Simulation summary

Crystal	Symmetry	Method	Result
hexagonal La3RhPd2Sn3	P-62m	DFT-r2SCAN	occupation n_4d per Pd atom 9.2; occupied Pd 4d band centre relative to EF -3.32 eV; occupation n_5s per Sn atom 1.3; occupied Sn 5s band centre relative to EF -7.40 eV; occupation n_5p per Sn atom 2.7; occupied Sn 5p band centre relative to EF -2.40 eV
tetragonal Ca8Sb5Br	I-4	r2SCAN+rVV10	occupation n_5s per Sb atom 1.8; band center ε_5s − E_VBM of occupied Sb states -8.53 eV; occupation n_5p per Sb atom 5.0; band center ε_5p − E_VBM of occupied Sb states -1.62 eV; occupation n_4p per Br atom 5.7; band center ε_4p − E_VBM of occupied Br states -5.26 eV
Hf2Sb2S7	Imm2	r2SCAN+rVV10	occupation n_5d per Hf atom 2.7; occupation n_5s per Sb atom 1.8; band center ε_5s − E_VBM of occupied Sb states -8.25 eV; occupation n_5p per Sb atom 2.4; occupation n_3p per S atom 4.6; band center ε_3p − E_VBM of occupied S states -2.54 eV
hexagonal Lu5Pb3	P6_3/mcm	DFT-r2SCAN	occupation n_5d per Lu atom 2.0; occupied Lu 5d band centre relative to EF -2.05 eV; occupation n_4f per Lu atom 14; occupied Lu 4f band centre relative to EF -5.56 eV; occupation n_6s per Pb atom 1.4; occupied Pb 6s band centre relative to EF -9.28 eV
Ca3La3Ni4	Amm2	DFT-r2SCAN	occupation n_5d per La atom 2.5; occupied La 5d band centre relative to EF -1.77 eV; occupation n_4f per La atom 0.2; occupied La 4f band centre relative to EF -1.41 eV; occupation n_3d per Ni atom 9.0; occupied Ni 3d band centre relative to EF -1.62 eV
Zr8Bi2S	C2/m	DFT-r2SCAN	occupation n_4d per Zr atom 3.1; occupied Zr 4d band centre relative to EF -1.51 eV; occupation n_6s per Bi atom 1.6; occupied Bi 6s band centre relative to EF -11.77 eV; occupation n_6p per Bi atom 3.6; occupied Bi 6p band centre relative to EF -3.48 eV
trigonal HgSnSe	P3m1	r2SCAN+rVV10	occupation n_5d per Hg atom 9.9; occupied Hg 5d band centre relative to EF -7.36 eV; occupation n_5s per Sn atom 1.9; occupied Sn 5s band centre relative to EF -6.89 eV; occupation n_5p per Sn atom 2.1; occupation n_4p per Se atom 4.6
monoclinic Sr3CeTh2N6	C2/m	DFT-r2SCAN	occupation n_5f per Th atom 0.7; band center ε_5f − E_VBM of occupied Th states -1.06 eV; occupation n_2p per N atom 4.2; band center ε_2p − E_VBM of occupied N states -1.27 eV
orthorhombic Mg2Ir3Zn3	Amm2	DFT-r2SCAN	occupation n_5d per Ir atom 8.6; occupied Ir 5d band centre relative to EF -2.07 eV; occupation n_3d per Zn atom 10; occupied Zn 3d band centre relative to EF -6.92 eV
C9H10O4	P21	r2SCAN+rVV10	occupation n_2p per C atom 2.6; band center ε_2p − E_VBM of occupied C states -5.26 eV; occupation n_1s per H atom 0.6; band center ε_1s − E_VBM of occupied H states -5.95 eV; occupation n_2p per O atom 4.5; band center ε_2p − E_VBM of occupied O states -4.94 eV
monoclinic TaFe6Al5	P2/m	DFT-r2SCAN	occupation n_5d per Ta atom 4.1; occupied Ta 5d band centre relative to EF -2.95 eV; occupation n_3d per Fe atom 7.0; occupied Fe 3d band centre relative to EF -2.21 eV; occupation n_3p per Al atom 2.4; occupied Al 3p band centre relative to EF -4.00 eV
orthorhombic V3NiRu2	Cmmm	DFT-r2SCAN	occupation n_3d per V atom 3.8; occupied V 3d band centre relative to EF -2.62 eV; occupation n_3d per Ni atom 8.7; occupied Ni 3d band centre relative to EF -2.90 eV; occupation n_4d per Ru atom 7.3; occupied Ru 4d band centre relative to EF -3.51 eV
cubic PtGa8O8	Fm-3m	DFT-r2SCAN	occupation n_2p per O atom 4.9; band center ε_2p − E_VBM of occupied O states -4.27 eV
monoclinic Ba4IrI2Br	P2/m	r2SCAN+rVV10	occupation n_4p per Br atom 5.8; occupied Br 4p band centre relative to EF -6.30 eV
Pd8GaTe2	C2/m	DFT-r2SCAN	occupation n_5s per Te atom 1.7; occupied Te 5s band centre relative to EF -12.79 eV; occupation n_5p per Te atom 3.9; occupied Te 5p band centre relative to EF -5.16 eV
cubic Sc6Al2C	Fm-3m	DFT-r2SCAN	occupation n_3d per Sc atom 1.8; occupied Sc 3d band centre relative to EF -1.75 eV; occupation n_3p per Al atom 2.8; occupied Al 3p band centre relative to EF -1.87 eV; occupation n_2p per C atom 3.4; occupied C 2p band centre relative to EF -3.18 eV
Mg17AgZn11	Cm	DFT-r2SCAN	occupation n_4d per Ag atom 9.9; occupied Ag 4d band centre relative to EF -5.59 eV; occupation n_3d per Zn atom 10; occupied Zn 3d band centre relative to EF -7.68 eV
Pd8Ge2Sb	C2/m	DFT-r2SCAN	occupation n_4d per Pd atom 9.3; occupied Pd 4d band centre relative to EF -3.03 eV; occupation n_4s per Ge atom 1.4; occupied Ge 4s band centre relative to EF -9.53 eV; occupation n_4p per Ge atom 2.7; occupied Ge 4p band centre relative to EF -4.39 eV
monoclinic Ti2Pd3Au2	C2/m	DFT-r2SCAN	occupation n_3d per Ti atom 2.8; occupied Ti 3d band centre relative to EF -2.41 eV; occupation n_4d per Pd atom 9.3; occupied Pd 4d band centre relative to EF -3.27 eV; occupation n_5d per Au atom 9.5; occupied Au 5d band centre relative to EF -5.30 eV
trigonal Y3SbS2	P-3m1	DFT-r2SCAN	occupation n_4d per Y atom 2.1; occupation n_5s per Sb atom 1.5; occupied Sb 5s band centre relative to EF -9.81 eV; occupation n_5p per Sb atom 3.9; occupied Sb 5p band centre relative to EF -2.86 eV; occupation n_3p per S atom 4.7
tetragonal LaSc5Rh4	P4/mmm	DFT-r2SCAN	occupation n_5d per La atom 2.7; occupied La 5d band centre relative to EF -1.06 eV; occupation n_4f per La atom 0.1; occupied La 4f band centre relative to EF -0.59 eV; occupation n_3d per Sc atom 1.7; occupied Sc 3d band centre relative to EF -2.41 eV
triclinic C9H18Cl4N3O2P3	P-1	r2SCAN+rVV10	occupation n_2p per O atom 4.7; band center ε_2p − E_VBM of occupied O states -3.87 eV; occupation n_2p per N atom 4.3; band center ε_2p − E_VBM of occupied N states -2.44 eV; occupation n_3p per Cl atom 5.2; band center ε_3p − E_VBM of occupied Cl states -2.58 eV
La4CuAl	P21/m	DFT-r2SCAN	occupation n_5d per La atom 2.4; occupied La 5d band centre relative to EF -1.28 eV; occupation n_4f per La atom 0.1; occupied La 4f band centre relative to EF -0.98 eV; occupation n_3d per Cu atom 9.6; occupied Cu 3d band centre relative to EF -3.13 eV
orthorhombic Sr3Pd3In	Cmcm	DFT-r2SCAN	occupation n_4d per Pd atom 9.6; occupied Pd 4d band centre relative to EF -2.83 eV; occupation n_5s per In atom 1.5; occupied In 5s band centre relative to EF -5.61 eV; occupation n_5p per In atom 2.5; occupied In 5p band centre relative to EF -2.22 eV
orthorhombic CaAuAl	Pnma	DFT-r2SCAN	occupation n_5d per Au atom 9.7; occupied Au 5d band centre relative to EF -5.30 eV; occupation n_3p per Al atom 2.8; occupied Al 3p band centre relative to EF -2.65 eV
triclinic YbTe3O8	P-1	DFT-r2SCAN	occupation n_5p per Te atom 1.7; occupied Te 5p band centre relative to EF -7.13 eV; occupation n_2p per O atom 4.8; occupied O 2p band centre relative to EF -5.15 eV
tetragonal CrPd6Ga	P4/mmm	DFT-r2SCAN	occupation n_3d per Cr atom 4.8; occupied Cr 3d band centre relative to EF -1.87 eV; occupation n_4d per Pd atom 9.3; occupied Pd 4d band centre relative to EF -2.81 eV; occupation n_4s per Ga atom 1.2; occupied Ga 4s band centre relative to EF -6.50 eV
hexagonal TbCuGe	P6_3mc	DFT-r2SCAN	occupation n_4p per Ge atom 3.4; occupied Ge 4p band centre relative to EF -2.79 eV
Ru5Zn2B4	Pbam	DFT-r2SCAN	occupation n_4d per Ru atom 7.3; occupied Ru 4d band centre relative to EF -2.98 eV; occupation n_3d per Zn atom 10; occupied Zn 3d band centre relative to EF -7.02 eV; occupation n_2p per B atom 2.4; occupied B 2p band centre relative to EF -4.59 eV
monoclinic Ti3TaFe	C2/m	DFT-r2SCAN	occupation n_3d per Ti atom 2.9; occupied Ti 3d band centre relative to EF -1.62 eV; occupation n_5d per Ta atom 4.2; occupied Ta 5d band centre relative to EF -1.79 eV; occupation n_3d per Fe atom 6.9; occupied Fe 3d band centre relative to EF -1.91 eV
Ca3Ag2AuIn3	P-62m	DFT-r2SCAN	occupation n_4d per Ag atom 9.8; occupied Ag 4d band centre relative to EF -5.22 eV; occupation n_5d per Au atom 9.6; occupied Au 5d band centre relative to EF -5.09 eV; occupation n_5s per In atom 1.5; occupied In 5s band centre relative to EF -5.42 eV
Ti3V3Ga2	R32	DFT-r2SCAN	occupation n_4p per Ga atom 2.8; occupied Ga 4p band centre relative to EF -2.67 eV